{"formula": "amorphous In-Ga-Zn oxide (In:Ga:Zn = 1:3:6)", "case": "Zn atom (neighbours O at 1.90 and 1.91 Å; H at 1.63 Å; nearest metal Ga at 2.69 Å; 1.55 Å from the defect) at an O vacancy holding one H (charge 0; as H on metal; the missing O was bonded to 1 Ga and 3 Zn; nearest metals Zn at 1.6 Å, Ga at 1.8 Å, Zn at 2.2 Å, Zn at 2.7 Å and Zn at 3.5 Å)", "xc": "LAK on r2SCAN geometries", "remark": "not checked against measurements; a learned potential made the glass; the isotropic part lacks core polarization; this form is never the stable one in HSE06", "isotropic ⁶⁷Zn hyperfine coupling [MHz]": 96.0, "principal ⁶⁷Zn hyperfine value (smallest in size) [MHz]": 82.0, "principal ⁶⁷Zn hyperfine value (middle in size) [MHz]": 86.0, "principal ⁶⁷Zn hyperfine value (largest in size) [MHz]": 119}
{"formula": "non-crystalline In–Ga–Zn oxide with [In]:[Ga]:[Zn] = 5:1:3", "case": "Zn atom (neighbours O at 1.91, 1.98, 1.99 and 2.32 Å; nearest metal Ga at 2.91 Å; 4.74 Å from the defect) at an O vacancy with one H 2.4 Å away (charge 0; as H on metal; the missing O was bonded to 2 In, 1 Ga and 1 Zn; the metals nearest to the vacant site are In at 2.0 Å, In at 2.0 Å, In at 2.6 Å, In at 3.3 Å and Ga at 3.5 Å)", "xc": "HSE06 on r2SCAN geometries", "remark": "not checked against measurements; a learned potential made the glass; the structure isn't a minimum in HSE06; it may ionize in a larger cell; the isotropic part lacks core polarization; this form is never the stable one in HSE06", "isotropic ⁶⁷Zn hyperfine coupling [MHz]": 37.7, "principal ⁶⁷Zn hyperfine value (smallest in size) [MHz]": 37.1, "principal ⁶⁷Zn hyperfine value (middle in size) [MHz]": 37.1, "principal ⁶⁷Zn hyperfine value (largest in size) [MHz]": 39.0}
{"formula": "amorphous InZnO_x (In/Zn = 1/1)", "case": "Zn atom (neighbours O at 1.87 and 1.91 Å; H at 1.66 Å; nearest metal Zn at 2.78 Å; 1.66 Å from the defect) at an O vacancy holding one H (charge 0; as H on metal; the missing O was bonded to 1 In and 2 Zn; nearest metals Zn at 1.8 Å, Zn at 1.9 Å, In at 2.7 Å, Zn at 3.2 Å and Zn at 3.7 Å)", "xc": "r²SCAN", "remark": "not checked against measurements; a learned potential made the glass; the isotropic part lacks core polarization; this form is never the stable one in HSE06", "isotropic ⁶⁷Zn hyperfine coupling [MHz]": -3.5, "principal ⁶⁷Zn hyperfine value (smallest in size) [MHz]": 3.9, "principal ⁶⁷Zn hyperfine value (middle in size) [MHz]": -6.1, "principal ⁶⁷Zn hyperfine value (largest in size) [MHz]": -8.3}